compound & case & functional & remark & specific resistance added to the clean boundary's [fΩ m²] & specific resistance [fΩ m²] & mean electron reflection probability [%] & Landauer conductance per area [×10¹⁵ S/m²] \\
\hline
F at the symmetric Σ11 (113)[1-10] tilt GB in face-centered cubic Cu & substituting for Cu, 3.14 solute atoms per nm² & r2SCAN + Landauer transport & this method missed its lab check on pure metals' clean boundaries; may not be converged & 0.312 & 0.377 & 30.0 & 0.7942 \\
O at the Σ3 (110) twist grain boundary in bcc Mo & interstitial, 2.37 solute atoms per nm² & r2SCAN + Landauer transport & this method missed its lab check on pure metals' clean boundaries; may not be converged & 0.19 & 0.950 & 52.4 & 0.5510 \\
Cl substituting for Ru at the Σ5 (210)[001] symmetric tilt grain boundary in CsCl-type RuAl & 2.51 solute atoms per nm² & LAK + Landauer transport & the same calculation in r2SCAN missed its lab check on pure metals' clean boundaries; the solute changed the boundary's structure; may not be converged & -0.040 & 1.91 & 71.8 & 0.3753 \\
Zn at the Σ7 (21-30)[0001] symmetric tilt grain boundary in hcp Ru & substituting for Ru, 3.28 solute atoms per nm² & PBEsol + Landauer transport & the same calculation in r2SCAN missed its lab check on pure metals' clean boundaries; may not be converged & 0.211 & 0.790 & 53.5 & 0.6773 \\
Cu at the Σ11 (113)[1-10] symmetric tilt grain boundary in fcc Ir & substituting for Ir, 2.72 solute atoms per nm² & r2SCAN + Landauer transport & this method missed its lab check on pure metals' clean boundaries; may not be converged & 0.143 & 0.428 & 46.6 & 1.089 \\
Si substituting for Ni at the Σ3 (111)[1-10] symmetric tilt grain boundary in CsCl-type NiAl & 7.04 solute atoms per nm² & r2SCAN + Landauer transport & this method missed its lab check on pure metals' clean boundaries; may not be converged & 1.03 & 1.73 & 65.1 & 0.3768 \\